DFT results

compound & symmetry & theory & remark & energy of mixing from TaAs and TaP in the I41md structure [meV/atom] \\
\hline
Ta$_{4}$AsP$_{3}$ & C2 & DFT-LDA & doubtful: it includes the strain energy of another functional's geometry & 10.61 \\